{"compound": "Ba2CaS3", "space_group": "Immm", "method": "MACE-MPA-0 (machine-learned potential)", "formation energy [eV per atom]": -2.1}
{"compound": "Pt₅InSi", "space_group": "P4/mmm", "method": "HSE06 hybrid DFT", "remark": "doubtful: it includes the strain energy of another functional's geometry", "formation energy [eV per atom]": -0.7}